{"formula": "zinc cluster (n = 2) on a bare InP(110) substrate", "case": "lowest form found, unreacted with the surface", "xc": "r2SCAN+rVV10", "remark": "this method missed its lab check; the intact adatom is only metastable", "E_b = [n E_adatom/slab − E_cluster/slab − (n − 1) E_slab]/n [eV]": -0.07, "E_(N−1) + E_1 − E_N (adsorbed clusters and isolated adatom) [eV]": -0.14}
{"formula": "a-InGaZnO4 (cooling rate 3 K/ps)", "case": "Zn atom (bonded to 4 O; 2.60 Å from the defect) at interstitial H (charge -1; as a hydroxyl; nearest metals Zn at 2.5 Å, In at 2.5 Å, Zn at 2.5 Å, In at 2.6 Å and Zn at 2.6 Å)", "xc": "r2SCAN", "remark": "not checked against measurements; a learned potential made the glass; it may ionize in a larger cell; metals trap two of the electrons, and in HSE06 such forms are almost never as stable as charge +1; includes a lasting rearrangement of the glass; without the cell's charged background, about 0.2 eV higher per unit of positive charge; with the core hole its sign may differ", "Zn 1s XPS binding energy shift (initial-state approximation) referenced to the mean of all Zn sites in the defect-free film [eV]": -0.06, "ΔE_B(Zn 1s, initial state) with respect to the same site in the defect-free cell [eV]": -0.26}
{"formula": "BeCu", "sg": "#221", "case": "in shear on (110) along [001], other stresses relaxed", "xc": "r2SCAN", "Cu-Be bond length (most elongated bond of this type) under a shear strain of 0% [Å]": 2.314, "Cu-Be bond length (most elongated bond of this type) under a shear strain of 1.4% [Å]": 2.329, "Cu-Be bond length (most elongated bond of this type) under a shear strain of 3.5% [Å]": 2.354, "Cu-Be bond length (most elongated bond of this type) under a shear strain of 7% [Å]": 2.400, "Cu-Be bond length (most elongated bond of this type) under a shear strain of 10.5% [Å]": 2.449}
{"formula": "a 2-atom Re cluster on bare tetragonal W2N(001), of the β-Mo2N type", "case": "lowest form found, including any reaction with the surface", "xc": "PBEsol", "remark": "it reacts with the surface, and a lower structure may well be missing; the surface is metastable, as it has a lower form", "shortest intracluster Re–Re distance [Å]": 3.15, "shortest adsorbate–N(surface) distance [Å]": 1.94, "Σq_Bader over the cluster atoms [e]": -0.10, "net Hirshfeld spin moment of the cluster [μ_B]": 0.0, "cluster–substrate binding energy excluding the relaxation of the detached cluster (positive = bound) [eV]": 14.93}